Simulation summary

| Formula | System | Method | Remark | Result |
|---|---|---|---|---|
| the gas-phase reaction BH2N(C(CH3)(NCH(CH3)2))(CH(CH3)2) → BH2N(C(CH3)(NCH(CH3)2))(CHCH3) + CH3 | - | a collision-limit estimate on PBE0-D3(BJ) with Lindemann falloff | not checked against measurements | log10 of an upper bound on the rate constant in s⁻¹ (300 °C, in 100 Pa of N2) -8.9 |
| polar Pca2₁ phase of Hf0.5Zr0.5O2 with 6.25 cat.% Al and 6.25 cat.% Ta | stress-free, one quasi-random Hf14Zr14Al2Ta2O64 cell | DFT-LDA | not checked against measurements | mean optical permittivity 5.30 |
| dissociation of gaseous TaCl4(OAc)⁻ into TaCl4⁻ and OAc | - | ωB97M-V//ωB97X-D3(BJ) | not checked against measurements; a ground state's spin is unsure | dissociation energy at 0 K 4.88 eV |
| gaseous CCl3O | name: trichloromethoxy radical | binary-encounter-Bethe (BEB) theory on Hartree-Fock orbitals with an ωB97M-V threshold | not checked against measurements | total electron-impact ionization cross section at 100 eV 11.1 Å²; total electron-impact ionization cross section at 200 eV 8.96 Å²; total electron-impact ionization cross section at 500 eV 5.30 Å²; total electron-impact ionization cross section at 1000 eV 3.22 Å² |